Calculated properties

chalcopyrite CuAlSe2, Pd-for-Al substitution, 1 in 10
functional: DFT-PBEsol
substitution energy: 2.42 eV

Hf3NbCN2 (space group I4mm)
functional: SCAN+rVV10
density of states within about 0.4 eV of the Fermi level: 0.401 states/eV per atom